magnesium cadmium selenide (Mg3CdSe4) (#215), p-type transport by HSE06 + SOC -> thermoelectric power at 600 K and a carrier density of 1e+18 cm⁻³ 681 μV K⁻¹, thermoelectric power at 600 K and a carrier density of 1e+19 cm⁻³ 483 μV K⁻¹, thermoelectric power at 600 K and a carrier density of 1e+20 cm⁻³ 290 μV K⁻¹, thermoelectric power at 600 K and a carrier density of 1e+21 cm⁻³ 129 μV K⁻¹